compound, system, functional, deformation energy of the surface [eV], deformation energy of the adsorbate [eV], interaction energy of the deformed adsorbate and surface [eV], nonlocal dispersion term of the adsorption energy [eV], zero-point energy change on adsorption [eV], highest harmonic wavenumber of the adsorbate [cm-1]
SnCl4 adsorbed on Ru(0001) bearing a monolayer H overlayer in fcc hollows, "not dissociated, surface concentration 0.99E14 cm-2", r²SCAN+rVV10, 0.00, 0.00, -0.49, -0.40, 0.01, 397